First-principles data

crystal  symmetry  system  functional  average screening-induced shift of the rhodium 3d5/2 level [eV]
KRh2P2  #139  -  r2SCAN  0.29
RhSiP  F-43m  element: Rh  r2SCAN  0.55
CsRh2P2  I4/mmm  element: Rh  r2SCAN  0.24
NaRh2P2  #139  element: Rh  r2SCAN  0.28
YRh2Si2  #139  element: Rh  r2SCAN  0.36
BaRh  #63  element: Rh  r2SCAN  0.18